DFT results

formula  space group  theory  direct absorption edge (α = 1 μm⁻¹) [eV]  computed absorption onset energy minus bandgap [eV]  direct absorption edge (α = 10 μm⁻¹) [eV]  direct-transition absorption coefficient α(589 nm) [per μm]  ideal solar cell efficiency for a 0.5 μm thick absorber with direct absorption only [%]
magnesium metagermanate  No. 61  r2SCAN shifted to the HSE06 gap  5.20  0.21  6.09  0.00  0.0
SNAS (Sr$_3$Al$_3$NbSi$_2$O$_{14}$)  -  r2SCAN shifted to the HSE06 gap  5.68  0.03  5.69  0.00  0.0
C$_{16}$H$_{10}$F$_4$I$_2$N$_6$O$_2$  No. 2  r2SCAN+rVV10 shifted to the HSE06 gap  3.79  0.26  4.59  0.00  0.4
Cs$_3$SrPb$_2$Cl$_9$ (cesium strontium lead chloride)  No. 164  r2SCAN shifted to the HSE06 gap with spin–orbit coupling  3.20  0.03  4.00  0.00  2.7
CaN2I2  C2/m  r2SCAN+rVV10 shifted to the HSE06 gap  5.57  0.68  5.60  0.00  0.0
C$_7$H$_7$MgNO$_6$  No. 15  r2SCAN+rVV10 shifted to the HSE06 gap  5.01  0.10  5.15  0.00  0.0
RbCaLaCl$_6$ (rubidium calcium lanthanum chloride)  No. 163  r2SCAN+rVV10 shifted to the HSE06 gap  6.82  0.07  6.89  0.00  0.0
CaHBr$_2$  No. 12  r2SCAN+rVV10 shifted to the HSE06 gap  6.51  0.37  6.72  0.00  0.0
Ba$_3$LuYS$_6$ (barium lutetium yttrium sulfide)  No. 167  r2SCAN+rVV10 shifted to the HSE06 gap  3.26  0.06  3.32  0.00  2.4
Hf2ON2  P1  r2SCAN shifted to the HSE06 gap  3.67  0.59  4.23  0.00  1.1
KTl$_3$(SeO$_3$)$_2$  No. 164  r2SCAN shifted to the HSE06 gap  4.40  0.14  4.45  0.00  0.0
C$_{18}$H$_{20}$N$_2$O$_6$S$_2$  No. 5  r2SCAN+rVV10 shifted to the HSE06 gap  4.45  0.29  5.46  0.00  0.0
Li$_3$RuH$_7$ (lithium ruthenium hydride)  No. 136  r2SCAN shifted to the HSE06 gap  4.74  0.91  5.39  0.00  0.0
CsPbScI$_6$ (cesium lead scandium iodide)  No. 149  r2SCAN shifted to the HSE06 gap with spin–orbit coupling  3.14  0.02  3.16  0.00  3.2
CsRbNa2Br4  P2/m  r2SCAN+rVV10 shifted to the HSE06 gap  5.30  0.06  6.21  0.00  0.0
C$_{20}$H$_{18}$OS  No. 4  r2SCAN+rVV10 shifted to the HSE06 gap  3.56  0.05  3.61  0.00  1.0